{"formula": "SnSeO", "sg": "P31", "case": "-0.5% biaxial strain in the (0001) plane", "xc": "r²SCAN", "strain perpendicular to the (0001) plane [%]": 0.336}
{"formula": "Al1 C2 Hf4 Se1", "sg": "P-6m2", "case": "-0.75% equibiaxial strain in (0001)", "xc": "r²SCAN", "strain perpendicular to the (0001) plane [%]": 0.425}
{"formula": "Au1 O2 Y1", "sg": "P63/mmc", "case": "-0.5% equibiaxial strain in (0001)", "xc": "PBEsol", "strain perpendicular to the (0001) plane [%]": 0.349}
{"formula": "Si4GeSn3", "sg": "P3m1", "case": "+0.8% biaxial strain in the (0001) plane", "xc": "r²SCAN", "strain perpendicular to the (0001) plane [%]": -0.305}
{"formula": "As2 Ga4 In3 P5", "sg": "R3m", "case": "-1.5% equibiaxial strain in (0001)", "xc": "r²SCAN", "strain perpendicular to the (0001) plane [%]": 0.723}
{"formula": "O7 P2 Si1", "sg": "P63/m", "case": "+2% equibiaxial strain in (0001)", "xc": "PBEsol", "strain perpendicular to the (0001) plane [%]": -0.540}
{"formula": "Ga1 Y3 Zn2", "sg": "P-3m1", "case": "+1.6% equibiaxial strain in (0001)", "xc": "r²SCAN", "strain perpendicular to the (0001) plane [%]": -0.626}
{"formula": "Al1 Ga4 N1 P4", "sg": "R3m", "case": "-4.5% equibiaxial strain in (0001)", "xc": "HSE06", "strain perpendicular to the (0001) plane [%]": 2.152}
{"formula": "V7Cr6", "sg": "R-3m", "case": "+3% biaxial strain in the (0001) plane", "xc": "r²SCAN", "strain perpendicular to the (0001) plane [%]": -3.200}
{"formula": "Li1 Se2 V1", "sg": "R3m", "case": "+0.75% equibiaxial strain in (0001)", "xc": "HSE06", "strain perpendicular to the (0001) plane [%]": -0.378}
{"formula": "SnV2S5Te", "sg": "P3m1", "case": "+1% biaxial strain in the (0001) plane", "xc": "r2SCAN+D3(BJ)", "strain perpendicular to the (0001) plane [%]": -0.692}
{"formula": "Au3 Ca2 In2 Pd1", "sg": "P3m1", "case": "+2% equibiaxial strain in (0001)", "xc": "r²SCAN", "strain perpendicular to the (0001) plane [%]": -1.727}
{"formula": "Bi1 Se3 Sn1", "sg": "R-3", "case": "-1.6% equibiaxial strain in (0001)", "xc": "HSE06+D3", "strain perpendicular to the (0001) plane [%]": 1.524}
{"formula": "Cu2 Pd4 Si1 Y1", "sg": "R-3m", "case": "-0.75% equibiaxial strain in (0001)", "xc": "r²SCAN", "strain perpendicular to the (0001) plane [%]": 0.979}
{"formula": "Fe4 Ni1 Pt1", "sg": "P6/mmm", "case": "+2% equibiaxial strain in (0001)", "xc": "PBEsol", "strain perpendicular to the (0001) plane [%]": -0.656}
{"formula": "Nb2V3Mo", "sg": "R-3m", "case": "-1% biaxial strain in the (0001) plane", "xc": "r²SCAN", "strain perpendicular to the (0001) plane [%]": 1.049}
{"formula": "AuPbBi", "sg": "P3m1", "case": "+1% biaxial strain in the (0001) plane", "xc": "r²SCAN", "strain perpendicular to the (0001) plane [%]": -1.029}
{"formula": "Ce1 In1 Rh1", "sg": "P-62m", "case": "-0.75% equibiaxial strain in (0001)", "xc": "r²SCAN", "strain perpendicular to the (0001) plane [%]": 1.041}
{"formula": "Cd1 Se4 Te2 Zn5", "sg": "P31m", "case": "-0.8% equibiaxial strain in (0001)", "xc": "HSE06", "strain perpendicular to the (0001) plane [%]": 0.497}
{"formula": "In4Al3Sb7", "sg": "R3m", "case": "+3% biaxial strain in the (0001) plane", "xc": "HSE06", "strain perpendicular to the (0001) plane [%]": -1.496}
{"formula": "Ag1 In1 Te2", "sg": "P3m1", "case": "+1.6% equibiaxial strain in (0001)", "xc": "PBEsol", "strain perpendicular to the (0001) plane [%]": -1.236}
{"formula": "Mo3 Se2 Te6 Ti1", "sg": "P3m1", "case": "-1.5% equibiaxial strain in (0001)", "xc": "r2SCAN+rVV10", "strain perpendicular to the (0001) plane [%]": 0.807}
{"formula": "Al3 C2 N1 Ti6", "sg": "P6322", "case": "-0.75% equibiaxial strain in (0001)", "xc": "r²SCAN", "strain perpendicular to the (0001) plane [%]": 0.418}
{"formula": "C3 Hf1 Ta2 V1", "sg": "R3m", "case": "-2% equibiaxial strain in (0001)", "xc": "r²SCAN", "strain perpendicular to the (0001) plane [%]": 1.391}
{"formula": "Al3 Hf1 Pd4", "sg": "R-3m", "case": "-2% equibiaxial strain in (0001)", "xc": "r²SCAN", "strain perpendicular to the (0001) plane [%]": 2.739}
{"formula": "TiPt2Se3Te3", "sg": "P31m", "case": "+2.4% biaxial strain in the (0001) plane", "xc": "r2SCAN+D3(BJ)", "strain perpendicular to the (0001) plane [%]": -5.393}
{"formula": "Ge1 O6 Ta1 Y1", "sg": "P312", "case": "-3% equibiaxial strain in (0001)", "xc": "r²SCAN", "strain perpendicular to the (0001) plane [%]": 3.347}
{"formula": "Xe", "sg": "P63/mmc", "case": "-3.6% equibiaxial strain in (0001)", "xc": "HSE06+D3", "strain perpendicular to the (0001) plane [%]": 1.482}
{"formula": "Ga7 In1 S3 Se5", "sg": "P3m1", "case": "-4.5% equibiaxial strain in (0001)", "xc": "HSE06+D3", "strain perpendicular to the (0001) plane [%]": 1.982}
{"formula": "Bi2 O6 U1", "sg": "P-3m1", "case": "+0.5% equibiaxial strain in (0001)", "xc": "r²SCAN", "strain perpendicular to the (0001) plane [%]": -0.513}
{"formula": "Mo3 Ni2 O8", "sg": "P63mc", "case": "-1% equibiaxial strain in (0001)", "xc": "r²SCAN", "remark": "doubtful: this method may have relaxed the cell to another structure than the given one", "strain perpendicular to the (0001) plane [%]": 1.080}
{"formula": "D019 V3Sn", "case": "-1.5% equibiaxial strain in (0001)", "xc": "r²SCAN", "strain perpendicular to the (0001) plane [%]": 1.095}